formula, case, functional, remark, Hf 4f7/2 BE shift from the substrate signal [eV], "Hf 4f7/2 XPS shift due to initial-state effects, measured from the substrate's own peak [eV]", Hf 4f7/2 final-state shift vs. the substrate line [eV]
bare m-HfO2(-111) surface, "surface Hf atom (bonded to 6 O, and to F of the adsorbate; 1.2 Å below the adsorbate-free surface's top heavy atom) beside reacted hexafluoroacetylacetone (enol) (split into C5HF6O2 (on Hf) and H (on O)), at a coverage of 0.76/nm²", r2SCAN ΔSCF on r2SCAN+rVV10 geometries, "its lab check passed, but had no case like this; other products may be lower; less sure for a transition metal in a compound", 0.27, 0.20, 0.07